Crystal  Symmetry  Case  Functional  Remark  Workfunction [eV]
Y3RhIn2Al3  P-62m  (10-10) surface, 18.5 Å film  MGGAC  -  3.65
Al3 Cr2  P4<sub>1</sub>32, no. 213  (001) facet, 12.9 Å film  r²SCAN+rVV10  doubtful  4.21
Li3OsO4  C2/m  (010) surface, 7.2 Å film  DFT-PBEsol  not the ground state  4.58
Al3 Ni1 Sc3 Si2  -  (10-10)-oriented film, about 11 Å thick (on the ordered crystal's own axes), with Ti for the outermost Sc  DFT (LDA)  -  4.11
ZrTiN  C2/m  (010) surface, 7.9 Å film  DFT-r2SCAN  -  3.11
Cu2 Gd1 In1  -  (110)-oriented film, about 9 Å thick, with Ti for the outermost Gd  DFT-PBEsol  -  4.36
Pt1 Ru5  P-6m2, no. 187  (11-20) facet, 8.1 Å film  OFR2  -  4.58
Mg1 Pd3 Sc2  P4/mmm, no. 123  (101) facet, 9.3 Å film  BLYP  -  3.19
In2 Ni4 Sr1  I4/mcm, no. 140  (101) facet, 8.3 Å film  DFT-r2SCAN  -  3.47
In2 Pd1  Fddd, no. 70  (010) facet, 12.3 Å film  vdW-DF3-opt2  -  4.25
Mo2IrNiGe2  P-4m2  (001) surface, 6.3 Å film  DFT-r2SCAN  -  4.18
Co3 Ni2 Pd1  P-6m2, no. 187  (11-20) facet, 5.1 Å film  vdW-DF2  -  4.91